{"compound": "AgNi2PdSi4", "space_group": "Pm, no. 6", "method": "BLYP", "density of states within about 0.2 eV of the Fermi level [states/eV per atom]": 0.376}
{"compound": "MoNiP2", "space_group": "P-3m1, no. 164", "system": "-0.8% biaxial strain parallel to (0001)", "method": "DFT (PBEsol)", "density of states within about 0.2 eV of the Fermi level [states/eV per atom]": 0.259, "energy relative to the unstrained cell [meV/atom]": 1.813, "mean in-plane stress, positive in tension [GPa]": -2.749}